Calculated properties

At the r2SCAN meta-GGA level, F12 Fr2 Mg1 Zn3 [R-3m, No. 166] shows a Zn 3d PDOS at E_F (states/eV/Zn atom) of 0.49 and a F 2p PDOS at E_F (states/eV/F atom) of 0.28.

At the r2SCAN meta-GGA level, Ge4 Ir3 La2 Mg1 [P-4m2, No. 115] shows a La 5d PDOS at E_F (states/eV/La atom) of 0.62, a La 4f PDOS at E_F (states/eV/La atom) of 0.091, an Ir 5d PDOS at E_F (states/eV/Ir atom) of 0.66, a Ge 4s PDOS at E_F (states/eV/Ge atom) of 0.026 and a Ge 4p PDOS at E_F (states/eV/Ge atom) of 0.41.

At the r2SCAN meta-GGA level, Al14 Co3 Y2 [P63/mmc, No. 194] shows an Y 4d PDOS at E_F (states/eV/Y atom) of 0.82, a Co 3d PDOS at E_F (states/eV/Co atom) of 0.56 and an Al 3p PDOS at E_F (states/eV/Al atom) of 0.17.

At the r2SCAN meta-GGA level, PdPtAgBi [F-43m] shows a Pd 4d PDOS at E_F (states/eV/Pd atom) of 0.30, a Pt 5d PDOS at E_F (states/eV/Pt atom) of 0.40, an Ag 4d PDOS at E_F (states/eV/Ag atom) of 0.066, a Bi 6s PDOS at E_F (states/eV/Bi atom) of 0.11 and a Bi 6p PDOS at E_F (states/eV/Bi atom) of 0.44.

According to r2SCAN meta-GGA, Cr1 Mo1 P1 [Pnma, No. 62] has a Mo 4d PDOS at E_F (states/eV/Mo atom) of 0.99, a Cr 3d PDOS at E_F (states/eV/Cr atom) of 0.84 and a P 3p PDOS at E_F (states/eV/P atom) of 0.10.

At the r2SCAN meta-GGA level, Au1 Mg2 Sn1 Sr1 [I4mm, No. 107] shows a Sr 4d PDOS at E_F (states/eV/Sr atom) of 0.56, an Au 5d PDOS at E_F (states/eV/Au atom) of 0.050, a Sn 5s PDOS at E_F (states/eV/Sn atom) of 0.025 and a Sn 5p PDOS at E_F (states/eV/Sn atom) of 0.55.

At the r2SCAN meta-GGA level, Sc3AgAl3Sn2 [P-62m] shows a Sc 3d PDOS at E_F (states/eV/Sc atom) of 0.83, an Ag 4d PDOS at E_F (states/eV/Ag atom) of 0.099, an Al 3p PDOS at E_F (states/eV/Al atom) of 0.20, a Sn 5s PDOS at E_F (states/eV/Sn atom) of 0.020 and a Sn 5p PDOS at E_F (states/eV/Sn atom) of 0.22.

At the r2SCAN meta-GGA level, P1 Ru1 Sb1 [P21/c, No. 14] shows a Ru 4d PDOS at E_F (states/eV/Ru atom) of 0.68, a Sb 5s PDOS at E_F (states/eV/Sb atom) of 0.019, a Sb 5p PDOS at E_F (states/eV/Sb atom) of 0.44 and a P 3p PDOS at E_F (states/eV/P atom) of 0.32.

At the r2SCAN meta-GGA level, Al1 Ca2 Ga6 [P-3m1, No. 164] shows a Ca 3d PDOS at E_F (states/eV/Ca atom) of 0.31, a Ga 4s PDOS at E_F (states/eV/Ga atom) of 0.067, a Ga 4p PDOS at E_F (states/eV/Ga atom) of 0.27 and an Al 3p PDOS at E_F (states/eV/Al atom) of 0.13.

According to r2SCAN meta-GGA, Al1 La2 Pd3 Sn4 [P-4m2, No. 115] has a La 5d PDOS at E_F (states/eV/La atom) of 0.54, a La 4f PDOS at E_F (states/eV/La atom) of 0.093, a Pd 4d PDOS at E_F (states/eV/Pd atom) of 0.18, an Al 3p PDOS at E_F (states/eV/Al atom) of 0.13, a Sn 5s PDOS at E_F (states/eV/Sn atom) of 0.031 and a Sn 5p PDOS at E_F (states/eV/Sn atom) of 0.32.

At the r2SCAN meta-GGA level, Fe7 Ge6 Zr4 [Im-3m, No. 229] shows a Zr 4d PDOS at E_F (states/eV/Zr atom) of 0.28, a Fe 3d PDOS at E_F (states/eV/Fe atom) of 0.57, a Ge 4s PDOS at E_F (states/eV/Ge atom) of 0.009 and a Ge 4p PDOS at E_F (states/eV/Ge atom) of 0.12.

According to r2SCAN meta-GGA, La3Y3MgS8 [R-3m] has a La 5d PDOS at E_F (states/eV/La atom) of 0.60, a La 4f PDOS at E_F (states/eV/La atom) of 0.13, an Y 4d PDOS at E_F (states/eV/Y atom) of 0.44 and a S 3p PDOS at E_F (states/eV/S atom) of 0.041.

At the r2SCAN meta-GGA level, B1 Na1 Pt3 [P6/mmm, No. 191] shows a Pt 5d PDOS at E_F (states/eV/Pt atom) of 0.31 and a B 2p PDOS at E_F (states/eV/B atom) of 0.12.

At the r2SCAN meta-GGA level, Ca1 Co1 Ga2 [R-3m, No. 166] shows a Ca 3d PDOS at E_F (states/eV/Ca atom) of 0.24, a Co 3d PDOS at E_F (states/eV/Co atom) of 0.60, a Ga 4s PDOS at E_F (states/eV/Ga atom) of 0.020 and a Ga 4p PDOS at E_F (states/eV/Ga atom) of 0.23.

According to r2SCAN meta-GGA, Mg1 Mn2 Ni9 [P4/mmm, No. 123] has a Mn 3d PDOS at E_F (states/eV/Mn atom) of 0.28 and a Ni 3d PDOS at E_F (states/eV/Ni atom) of 0.51.

According to r2SCAN meta-GGA, C2 Sc1 Zr3 [P-3m1, No. 164] has a Sc 3d PDOS at E_F (states/eV/Sc atom) of 0.65, a Zr 4d PDOS at E_F (states/eV/Zr atom) of 0.64 and a C 2p PDOS at E_F (states/eV/C atom) of 0.093.